First-principles data

HSE06 hybrid DFT gives Sc4PSe3 (Pm-3m) (+2% biaxial strain in the (111) plane) a calculated energy band gap of 0.00 eV.